Computed values

Formula, Space group, Case, Method, Remark, Result
KBSi2O6, P212121, +3% uniaxial strain along [001], PET-OMat-S+D3(BJ) (machine-learned potential), -, "strain energy per atom 4.838 meV atom⁻¹; σ (uniaxial, tension positive) 4.223 GPa"
2H-SnS2, P-3m1, +0.75% shear strain between [11-20] and [0001], DFT (LDA), doubtful: it includes the strain energy of another functional's geometry, strain energy per atom 0.026 meV atom⁻¹
ordered NaCl0.8Br0.2, R-3m, -1.2% biaxial strain in the (11-20) plane, PET-OMat-S (machine-learned potential), -, strain energy per atom 0.957 meV atom⁻¹; average of the two in-plane principal stresses (tension taken as positive) -0.545 GPa
SnSi2, Cm, +3.6% uniaxial strain along [100], r²SCAN+D3(BJ), -, "strain energy per atom 11.07 meV atom⁻¹; σ (uniaxial, tension positive) 4.037 GPa"